First-principles data

Task: estimate the GGA-PBE result for fcc Au.
Answer: C44 28.66 GPa
Measurements on it find a C44 of 42 GPa (fcc, 298 K).

Q: What does GGA-PBEsol give for In2GaPAs2 (P-4m2)?
A: The C44 is 41.24 GPa, the ν_VRH is 0.283, the theoretical Vickers hardness (H_v, empirical model) is 4.804 GPa, the longitudinal acoustic velocity (polycrystalline average) is 4.477 km s⁻¹, the polycrystalline shear wave velocity is 2.463 km s⁻¹ and the Debye temperature from elastic constants is 278.3 K.